Calculations on a C atom (in a molecule with no bond to the surface; bonded to H and 2 C; one of 4 alike) of intact adsorbed benzotriazole on SiO$_{2}$(101) (α-cristobalite, OSiMe3: 2.4 nm⁻², OH: 2.4 nm⁻²) (coverage = 0.61/nm2) with r²SCAN ΔSCF on r²SCAN+rVV10 geometries (remark: its lab check passed, but had no case like this; one of several forms of this termination) yield a core-level C 1s binding energy (from the vacuum level of the adsorbate-free surface, calibrated to one measured line) of 289.92 eV.